DFT results

- CuBe4Si (F-43m), spin-orbit: if heavy: r²SCAN with the coupling to phonons linear specific heat coefficient γ_el (r2SCAN, incl. any SOC correction) 4.65 mJ/(mol K²)